Simulation summary

Within transition-state theory on r²SCAN+rVV10 (no better than guessing on published processes), the initial uptake of HfCl4 after the inhibitor trimethoxy(propyl)silane (100 Pa; a layer with a one-molecule gap in each cell wherever it stays) on clean (111) surface of copper in comparison with amorphous HfO₂ bearing 6.7 OH per square nanometer (gas-phase precursor at a pressure of 10 Pa) (remark: this method missed its lab check on sticking probabilities; first steps on ideal surfaces, not a film's selectivity; one patch of a glass that a learned potential made; the limits are for a further step that takes 1 s or no time; this approach missed its lab check on selectivity) is found to have a lower limit of log10 of the uptake rate on Cu(111) over that on HfO2 (150 °C) of -3.0 and a upper limit of log10 of the uptake rate on Cu(111) over that on HfO2 (150 °C) of 0.0.